When Au5GeIn4 in No. 1 is calculated with r²SCAN, the G-modulus is 15.1 GPa, the Young's modulus E is 42.5 GPa, the lateral contraction ratio ν is 0.41, the calculated density is 11.8 g cm⁻³, the bulk modulus is 71.8 GPa and the universal elastic anisotropy (AU) is 1.8.
We ran r²SCAN+U on CoO6Pb2Te in No. 148 and found that its bulk modulus is 138 GPa.
When AgMg4Rh3 in No. 139 is calculated with r²SCAN, the R at λ = 450 nm is 51 %, the R at λ = 550 nm is 59 %, the R at λ = 633 nm is 63 % and the R at λ = 650 nm is 64 %.
When GaInSr6 in No. 139 is calculated with r²SCAN, the nearest-neighbour Sr–Ga distance is 3.45 Å, the nearest-neighbour Sr–In distance is 3.45 Å and the minimum Sr–Sr interatomic distance is 3.79 Å.
When Br15Cs2LaO3Ta6 in No. 163 is calculated with r²SCAN+rVV10, the electric field gradient (EFG) Vzz at cesium nuclei is 0.64 ×10²¹ V/m², the asymmetry parameter η of the Cs EFG tensor is 0.00, the abs(CQ) for Cs is 0.053 MHz, the highest pure quadrupole resonance frequency of cesium is 0.011 MHz, the electric field gradient (EFG) Vzz at lanthanum nuclei is 10.4 ×10²¹ V/m² and the asymmetry parameter η of the La EFG tensor is 0.00.
We ran r²SCAN+rVV10 on Bi3InSe6 in P21/m and found that its E_form is -0.48 eV/atom.
We ran r²SCAN on YZr2Ga in Cmcm and found that its ε′(633 nm) is -4.9 and its ε″(633 nm) is 14.
We ran r²SCAN on CuGa3Y in No. 107 and found that its absorptive part of the interband relative permittivity at 3 eV is 20 and its absorptive part of the interband relative permittivity at 5 eV is 7.8.
When CePd2GeSi in I4mm is calculated with r²SCAN, the Ce 5d PDOS at EF (states/eV/Ce atom) is 0.53, the Ce 4f PDOS at EF (states/eV/Ce atom) is 1.00, the Pd 4d PDOS at EF (states/eV/Pd atom) is 0.29, the Ge 4s PDOS at EF (states/eV/Ge atom) is 0.044, the Ge 4p PDOS at EF (states/eV/Ge atom) is 0.32 and the Si 3p PDOS at EF (states/eV/Si atom) is 0.31.
When KO4PaV in No. 74 is calculated with r²SCAN+U, the average QTAIM atomic volume of K is 19.5 Å3, the average QTAIM atomic volume of Pa is 17.0 Å3, the average QTAIM atomic volume of V is 11.6 Å3 and the average QTAIM atomic volume of O is 15.6 Å3.
When IrMn3Ti4 in No. 47 is calculated with r²SCAN (remark: metallic, and in good metals electrons carry most of the heat), the bulk-to-shear modulus ratio is 1.87, the longitudinal wave speed cL is 5.55 km s⁻¹, the shear-wave speed cs is 3.10 km s⁻¹, the average speed of sound is 3.45 km s⁻¹, the ΘD is 429 K and the minimum lattice thermal conductivity κ_min is 1.1 W/(m K).
We ran r²SCAN on N3OTi3 in No. 217 and found that its G-modulus is 126 GPa, its Young's modulus E is 305 GPa, its lateral contraction ratio ν is 0.21, its calculated density is 4.49 g cm⁻³, its bulk modulus is 176 GPa and its universal elastic anisotropy (AU) is 0.06.